First-principles data

tetragonal AlPdMg4 in I422; EAM (force field); elastic tensor component C44: 26.74 GPa; Poisson's ratio (Voigt–Reuss–Hill average): 0.429
alpha-WO3 in P4/nmm, Pt_W, 1/8 substitution; r2SCAN meta-GGA (remark: doubtful: the moment doesn't fit the electron count, so bands are partly filled on this k-mesh); total magnetization of the cell: 1.778 Bohr magnetons; maximum atom-resolved spin moment: 0.661 Bohr magnetons
hexagonal AuCs3O in P63/mmc, O_i^×, 30-atom supercell, referenced to the pure elements; r2SCAN meta-GGA; formation enthalpy: -0.80 eV
PaCl4, (001) slab, film thickness ~8 Å; SCAN+rVV10; EA: 4.90 eV
InAg4Au, (100) slab, slab thickness of about 13 Å, indexed in the ordered cell, Ag atoms nearest the surface replaced with Pd; HSE06 hybrid DFT (remark: doubtful); N(E) within ~0.2 eV of EF: 0.250 states/eV per atom
rhombohedral SnGe4S2Se3 in R3m; GGA-PBEsol; compression modulus: 49 GPa
cubic TiScSr2O6 in Fm-3m; GGA-PBEsol; frequency of the highest optical mode at Γ in the computed cell: 793.4 cm-1; Poisson's ratio (Voigt–Reuss–Hill average): 0.267; longitudinal wave velocity of the polycrystalline aggregate: 7.533 km/s; speed of sound (shear waves, polycrystal): 4.248 km/s; ΘD (elastic): 603.9 K
Ru2IrCo in P-6m2, Ni substituting for Ir, 25% Ni; TM; N(E) within ~0.4 eV of EF: 1.071 states/eV per atom; near-EF spin polarization: -0.76 %; maximum atom-resolved spin moment: 1.079 Bohr magnetons
trigonal HfTi2Ag2S6 in P-31m, V_S^×, 33 atoms/cell; SCAN+rVV10; N(E) within ~0.4 eV of EF: 0.537 states/eV per atom
tetragonal ordered ZnSe0.2Te0.8 in I-4m2; GGA-PBEsol; lowest zone-center optical phonon frequency (negative if imaginary): 42.52 cm-1
rhombohedral SnRh2RuSc4 in R-3m, Bi_Sn, 1/4 substitution; HSE06 hybrid DFT; N(E) within ~0.4 eV of EF: 0.350 states/eV per atom
orthorhombic MgRb2HF3(100) in Immm, d_slab = 8.1 Å; SevenNet-0 (machine-learned potential); γ_surf: 0.31 J/m^2
RbAgI2 in I-4m2, neutral Rb vacancy, 36-atom cell, from the pure elements; HSE06 hybrid DFT (remark: doubtful: it includes the strain energy of another functional's geometry); formation enthalpy: 3.95 eV
monoclinic ordered Sn0.1875Ge0.8125 in Cm; HSE06 hybrid DFT; theoretical energy of the lowest unoccupied state relative to the highest occupied state: 0.123 eV
SnGeO4 in Pmmm, (100) surface, 7.6 Å film; BEEF-vdW; VBM depth below vacuum: 6.77 eV
cubic AlPtMnTi(110) in F-43m, d_slab = 8.5 Å; r²SCAN+rVV10; VBM depth below vacuum: 4.76 eV
NaLiTe in Pnma; r²SCANh; theoretical widest band gap in the vicinity of the Fermi level: 3.658 eV; theoretical energy of the lowest unoccupied state relative to the highest occupied state: 3.658 eV
In2Ga3P5 in I-4m2, (100) surface, 7.9 Å film; HSEsol+SOC; theoretical band-gap energy: 1.76 eV; vs experiment: Ga0.6In0.4P (alloy, F-43m): optical gap 1.85 eV (continuous film 3-3.5 nm thick on GaP(111), ion-implanted and annealed, light absorption edge extrapolation)
orthorhombic CuPdSr2As4(110) in Amm2, d_slab = 7.9 Å; GGA-PBEsol; theoretical band-gap energy: 0.00 eV
tetragonal Pd7ScAs2(100) in I4/mmm, d_slab = 4.0 Å; HISS; N(E) within ~0.2 eV of EF: 0.313 states/eV per atom
SiO2 in P1; MVS; theoretical widest band gap in the vicinity of the Fermi level: 7.071 eV; theoretical energy of the lowest unoccupied state relative to the highest occupied state: 7.071 eV; vs experiment: SiO2 (quartz, P3121): band gap 9.0 eV (approximate)
tetragonal PtTa2(110) in I4/mmm, d_slab = 9.9 Å; GGA-PBEsol; N(E) within ~0.2 eV of EF: 1.046 states/eV per atom
LiLuTe2 in P-3m1; HSE06 hybrid DFT; theoretical band-gap energy: 1.68 eV
monoclinic AgPd4O8 in C2/m; MACE-MPA-0 (machine-learned potential); formation energy per atom: -0.45 eV per atom
chalcopyrite AgInS2 in I-42d, V substituting for In, 1 in 10; GGA-PBEsol; substitution energy E_sub: 0.05 eV
Al3Ga2Zr, (001) slab, slab thickness of about 12 Å, indexed in the ordered cell, Al atoms nearest the surface replaced with In; GGA-PBEsol; avg. NN distance rNN: 2.674 Å; separation of the outermost nuclei along the surface normal: 10.79 Å; first-neighbor distance from a substitutional site to the film's host atoms: 2.769 Å
Na6H2ClF3 in Cm; r2SCAN meta-GGA; formation energy per atom: -1.87 eV per atom
tetragonal CaLiN in P42/mmc, V_N^×, 24 atoms/cell; HSE06 hybrid DFT (remark: doubtful); total magnetization of the cell: 1 Bohr magnetons
tetragonal Ga2V5Si in I4/mcm, Al_Ga, 25% Al-doped; GGA-PBEsol; N(E) within ~0.4 eV of EF: 0.622 states/eV per atom
tetragonal Al3CuNi2(110) in P4/mmm, d_slab = 8.2 Å; rev-vdW-DF2 (remark: doubtful: it includes the strain energy of another functional's geometry); γ_surf: 1.58 J/m^2
AlMg2Ca3, (110) slab, approximately 11 Å thick, with Sr on the outermost Ca sites; GGA-PBEsol; avg. NN distance rNN: 3.290 Å; separation of the outermost nuclei along the surface normal: 9.298 Å; first-neighbor distance from a substitutional site to the film's host atoms: 3.357 Å
monoclinic AlIn2 in C2/c; r²SCAN+D3(BJ)-ATM+SOC; formation energy per atom: 0.09 eV per atom